rhombohedral Bi3 Sb1 Te6 in No. 166, electron transport | HSE06 with spin–orbit coupling | maximum PF/τ at 600 K with a Seebeck coefficient of at least 100 μV/K in magnitude 11 ×10¹⁰ W/(m K² s) | maximum PF/τ at 900 K with a Seebeck coefficient of at least 100 μV/K in magnitude 14 ×10¹⁰ W/(m K² s)
hexagonal Mo3 S6 Te2 W1 in No. 187, free holes | r²SCAN with spin–orbit coupling (remark: The undoped crystal's own electrons and holes change the coefficient by 10 μV/K or more up to 10²⁰ per cm³ at 300 K, up to 10²⁰ at 600 K and up to 10²¹ at 900 K, and the second set's often at heavier doping and lower temperature too. Those values, of which some even have their sign reversed, hang on the overlap, and on giving electrons and holes the same relaxation time. r2SCAN can close a real gap) | maximum S²σ/τ at room temperature 2.5 ×10¹⁰ W/(m K² s) | maximum S²σ/τ at 600 K 4.2 ×10¹⁰ W/(m K² s) | maximum S²σ/τ at 900 K 4.6 ×10¹⁰ W/(m K² s)